DFT results

Task: estimate the DFT-HSE06 result for the (100) surface plane of Mn2V6Ti (C2/m) (8.8-Å-thick slab).
Answer: computed E_gap 0.00 eV

Task: estimate the HISS+SOC result for the (010) surface plane of PdSr2O4 (Pbam) (9.8-Å-thick slab) (remark: doubtful: it includes the strain energy of another functional's geometry).
Answer: E_surf 1.64 J/m²